| Formula | Symmetry | Theory | ΔHf [eV atom⁻¹] |
|---|---|---|---|
| cubic Ga₄PSb₃ | P4̄3m | DFT-PBEsol | -0.14 |
| monoclinic Y₂ScGaN₄ | C2/m | DFT (r2SCAN) | -1.46 |